Simulation summary

The (10-10) surface plane of Al3 Pd1 Ta2 in P63/mmc (13.4 Å film) was studied in MS-PBEl, where its work function Φ equals 4.07 eV.